TiO (P-62m), O 1s core level / r2SCAN+U / Fermi-level-referenced binding energy (BE): 531.61 eV
ScMgPdGa (F$\bar{4}$3m), Sc(2p) photoemission peak, reference: scandium, in space group 194 / r²SCAN / Fermi-level-referenced binding energy (BE): 398.61 eV / core-level shift: 0.31 eV / core-level shift in the initial-state approximation: 0.14 eV / screening contribution to the core-level shift: 0.16 eV
La$_{4}$Rh (Pm), Rh(3d) photoemission peak, reference: rhodium, in space group 225 / r²SCAN / Fermi-level-referenced binding energy (BE): 307.03 eV / core-level shift: -0.17 eV / core-level shift in the initial-state approximation: -0.58 eV / screening contribution to the core-level shift: 0.41 eV
RuSn2 (I4/mcm), Ru 3d core level, reference: ruthenium, in space group 194 / r²SCAN / Fermi-level-referenced binding energy (BE): 278.92 eV / core-level shift: -1.08 eV / core-level shift in the initial-state approximation: -1.14 eV / screening contribution to the core-level shift: 0.06 eV
orthorhombic tungsten semicarbide, W(4f7/2) photoemission peak / HSE / Fermi-level-referenced binding energy (BE): 31.72 eV
PbSe$_{2}$ (lead diselenide) (I4/mcm), Se(3d) photoemission peak, reference: 2H-NbSe2, in space group 194 / r²SCAN / Fermi-level-referenced binding energy (BE): 54.24 eV / core-level shift: 1.14 eV / core-level shift in the initial-state approximation: 0.94 eV / screening contribution to the core-level shift: 0.21 eV
hexagonal Pd2Ge (P-62m), Pd 3d core level, reference: palladium, in space group 225 / r²SCAN / Fermi-level-referenced binding energy (BE): 336.40 eV / core-level shift: 1.32 eV / core-level shift in the initial-state approximation: 0.62 eV / screening contribution to the core-level shift: 0.70 eV
V3S (I-42m), V 2p core level, reference: vanadium, in space group 229 / r²SCAN / Fermi-level-referenced binding energy (BE): 512.48 eV / core-level shift: 0.38 eV / core-level shift in the initial-state approximation: 0.38 eV / screening contribution to the core-level shift: 0.00 eV
RbAuUSe3 (Cmcm), Rb 3d core level, reference: rubidium, in space group 229 / r²SCAN / Fermi-level-referenced binding energy (BE): 110.44 eV / core-level shift: -1.56 eV / core-level shift in the initial-state approximation: -2.19 eV / screening contribution to the core-level shift: 0.63 eV
Pd$_{23}$Pt$_{6}$Sb (I4/mmm), Sb(3d) photoemission peak, reference: antimony, in space group 166 / r²SCAN / Fermi-level-referenced binding energy (BE): 528.57 eV / core-level shift: 0.37 eV / core-level shift in the initial-state approximation: 0.20 eV / screening contribution to the core-level shift: 0.17 eV
anti-CdCl2-type yttrium hypocarbide, C(1s) photoemission peak / HSE / Fermi-level-referenced binding energy (BE): 280.91 eV
B2 PdCu, Cu(2p) photoemission peak, reference: copper, in space group 225 / r²SCAN / Fermi-level-referenced binding energy (BE): 931.59 eV / core-level shift: -1.11 eV / core-level shift in the initial-state approximation: -1.11 eV / screening contribution to the core-level shift: 0.01 eV
η-Fe$_{5}$Si$_{3}$, Fe(2p) photoemission peak, reference: LaFePO, in space group 129 / r²SCAN / Fermi-level-referenced binding energy (BE): 707.12 eV / core-level shift: 0.32 eV / core-level shift in the initial-state approximation: 0.26 eV / screening contribution to the core-level shift: 0.06 eV
YIrSi (Pnma), Si 2p3/2 core level / HSE / Fermi-level-referenced binding energy (BE): 99.03 eV
Mo$_{3}$CoB$_{3}$ (Cmcm), B(1s) photoemission peak, reference: ZrB2, in space group 191 / r²SCAN / Fermi-level-referenced binding energy (BE): 188.03 eV / core-level shift: 0.13 eV / core-level shift in the initial-state approximation: 0.33 eV / screening contribution to the core-level shift: -0.19 eV
YB6 (Pm-3m), Y 3d5/2 core level / HSE / Fermi-level-referenced binding energy (BE): 156.72 eV
Pt$_{5}$Ga$_{3}$ (Cmmm), Pt(4f) photoemission peak, reference: platinum, in space group 225 / r²SCAN / Fermi-level-referenced binding energy (BE): 71.95 eV / core-level shift: 0.88 eV / core-level shift in the initial-state approximation: 0.30 eV / screening contribution to the core-level shift: 0.58 eV
Zr$_{5}$Te$_{6}$ (P$\bar{3}$m1), Zr(3d) photoemission peak, reference: zirconium, in space group 194 / r²SCAN / Fermi-level-referenced binding energy (BE): 179.47 eV / core-level shift: 0.67 eV / core-level shift in the initial-state approximation: 0.88 eV / screening contribution to the core-level shift: -0.21 eV
L12 TiIr$_{3}$, Ir(4f) photoemission peak, reference: iridium, in space group 225 / r²SCAN / Fermi-level-referenced binding energy (BE): 60.14 eV / core-level shift: -0.66 eV / core-level shift in the initial-state approximation: -0.77 eV / screening contribution to the core-level shift: 0.10 eV
Ti$_{8}$CN$_{7}$ (Fm$\bar{3}$m), C(1s) photoemission peak / HSE / Fermi-level-referenced binding energy (BE): 281.97 eV
TaW7 (Im-3m), W 4f core level, reference: tungsten, in space group 229 / r²SCAN / Fermi-level-referenced binding energy (BE): 31.28 eV / core-level shift: -0.12 eV / core-level shift in the initial-state approximation: -0.12 eV / screening contribution to the core-level shift: 0.00 eV
full-Heusler ScNi$_{2}$Sn, Sc(2p) photoemission peak, reference: scandium, in space group 194 / r²SCAN / Fermi-level-referenced binding energy (BE): 398.42 eV / core-level shift: 0.12 eV / core-level shift in the initial-state approximation: -0.26 eV / screening contribution to the core-level shift: 0.38 eV
NiPt3Si4 (P21/m), Ni 2p core level, reference: NiAl, in space group 221 / r²SCAN / Fermi-level-referenced binding energy (BE): 853.29 eV / core-level shift: 0.49 eV / core-level shift in the initial-state approximation: 0.60 eV / screening contribution to the core-level shift: -0.11 eV
WC-type molybdenum monocarbide, Mo(3d) photoemission peak, reference: molybdenum, in space group 229 / r²SCAN / Fermi-level-referenced binding energy (BE): 227.87 eV / core-level shift: -0.03 eV / core-level shift in the initial-state approximation: -0.14 eV / screening contribution to the core-level shift: 0.11 eV
Mo$_{2}$GaC MAX phase, Ga(2p) photoemission peak, reference: gallium, in space group 64 / r²SCAN / Fermi-level-referenced binding energy (BE): 1116.32 eV / core-level shift: -0.08 eV / core-level shift in the initial-state approximation: -0.19 eV / screening contribution to the core-level shift: 0.11 eV
Hf3Ni20B6 (Fm-3m), B 1s core level, reference: ZrB2, in space group 191 / r²SCAN / Fermi-level-referenced binding energy (BE): 187.77 eV / core-level shift: -0.13 eV / core-level shift in the initial-state approximation: 0.21 eV / screening contribution to the core-level shift: -0.35 eV
Zr$_{2}$Ni$_{7}$ (C2/m), Ni(2p) photoemission peak, reference: NiAl, in space group 221 / r²SCAN / Fermi-level-referenced binding energy (BE): 852.31 eV / core-level shift: -0.49 eV / core-level shift in the initial-state approximation: -0.19 eV / screening contribution to the core-level shift: -0.31 eV
Ti3VN4 (Pm-3m), Ti 2p core level, reference: titanium, in space group 194 / r²SCAN / Fermi-level-referenced binding energy (BE): 454.87 eV / core-level shift: 1.07 eV / core-level shift in the initial-state approximation: 1.14 eV / screening contribution to the core-level shift: -0.07 eV
Sr$_{5}$Bi$_{3}$ (P6$_{3}$/mcm), Sr(3d) photoemission peak, reference: strontium, in space group 225 / r²SCAN / Fermi-level-referenced binding energy (BE): 134.12 eV / core-level shift: -0.08 eV / core-level shift in the initial-state approximation: -0.27 eV / screening contribution to the core-level shift: 0.19 eV
La2RuZn (P21/m), Ru 3d5/2 core level / HSE / Fermi-level-referenced binding energy (BE): 277.16 eV
Ta3Al2C (P4132), C 1s core level / HSE / Fermi-level-referenced binding energy (BE): 282.29 eV
Sc2HfIr3 (P4/mmm), Sc 2p core level, reference: scandium, in space group 194 / r²SCAN / Fermi-level-referenced binding energy (BE): 398.89 eV / core-level shift: 0.59 eV / core-level shift in the initial-state approximation: -0.06 eV / screening contribution to the core-level shift: 0.65 eV